DFT results

| Formula | Functional | Remark | Electronic dielectric constant | Static dielectric constant |
|---|---|---|---|---|
| a-In0.06Ge0.05Se0.89 | r2SCAN+rVV10 | a learned potential made the glass | 8.09 | 11.6 |